DFT results

- Mn2SiO4 (I-42d): r2SCAN compression modulus 121 GPa [experimental value: Mn2SiO4 (olivine, Pnma): bulk modulus = 127.88 GPa (single crystal, 298 K, isothermal, Hill average of single-crystal constants, resonance)]